{"compound": "orthorhombic Hf2Ni2Cu", "space_group": "Immm", "method": "r2SCAN", "elastic constant (C44) [GPa]": 45.2, "elastic constant (C55) [GPa]": 50.4, "elastic constant (C66) [GPa]": 89.0}
{"compound": "tetragonal CaY2Cu", "space_group": "P4/mmm", "method": "r2SCAN", "interband ε2 (3 eV)": 4.6, "interband ε2 (5 eV)": 5.8}
{"compound": "orthorhombic Sc6Fe2Au", "space_group": "Immm", "method": "r2SCAN", "calculated band gap [eV]": 0.00}
{"compound": "rhombohedral Ni2ScAsO6", "space_group": "R3", "method": "r²SCAN+U", "energy above hull [meV/atom]": 44, "density [g/cm³]": 5.49}
{"compound": "Am2TaVO6", "space_group": "P21/c", "method": "r²SCAN+U", "states at the Fermi level [per eV per atom]": 0.76}
{"compound": "trigonal HgTeF6", "space_group": "P-31c", "method": "HSE06", "calculated band gap [eV]": 2.89}
{"compound": "orthorhombic TlAg5Te4", "space_group": "Immm", "method": "r²SCAN+rVV10", "volume [Å³/atom]": 27.3}
{"compound": "MoRh6Ga", "space_group": "P4/mmm", "method": "r2SCAN", "elastic constant (C11) [GPa]": 473, "elastic constant (C12) [GPa]": 117, "elastic constant (C13) [GPa]": 198, "elastic constant (C33) [GPa]": 416, "elastic constant (C44) [GPa]": 186, "elastic constant (C66) [GPa]": 75.3}
{"compound": "monoclinic NiCu5Zn", "space_group": "Cm", "method": "r2SCAN", "remark": "metallic, and in good metals electrons carry most of the heat", "bulk over shear modulus": 2.84, "longitudinal sound speed [km/s]": 5.14, "transverse sound speed [km/s]": 2.52, "mean sound speed [km/s]": 2.83, "Debye temperature [K]": 373, "minimum lattice thermal conductivity [W/(m K)]": 1.1}
{"compound": "triclinic Zn3Cr4(PO4)6", "space_group": "P-1", "method": "r²SCAN+U", "elastic constant (C24) [GPa]": 11.5, "elastic constant (C25) [GPa]": -8.7, "elastic constant (C26) [GPa]": -6.1, "elastic constant (C34) [GPa]": -0.7, "elastic constant (C35) [GPa]": -11.0, "elastic constant (C36) [GPa]": -6.1}
{"compound": "Gd3Y13O24", "space_group": "P1", "method": "r²SCAN shifted to the HSE06 gap", "onset of direct absorption at 1 per μm [eV]": 5.62, "calculated onset above band gap [eV]": 0.09, "onset of direct absorption at 10 per μm [eV]": 6.37, "direct absorption at 589 nm [per μm]": 0.00, "efficiency of an ideal solar cell 0.5 μm thick by direct absorption [%]": 0.0}
{"compound": "Ca8Pt2Ge", "space_group": "Cm", "method": "r2SCAN", "resistivity times mean free path along worst axis [×10⁻¹⁶ Ω m²]": 101}